Simulation summary

BaBe2Se3 in Cmcm was studied in HSE, where its computed least direct gap equals 3.32 eV.
LiInO2 in I41/amd was studied in HSE, where its computed least direct gap equals 4.17 eV.
Within r²SCAN, AlBaF5 in P21 is found to have a computed least direct gap of 8.71 eV.
Within HSE, cubic perovskite H3KMg is found to have a computed least direct gap of 5.85 eV.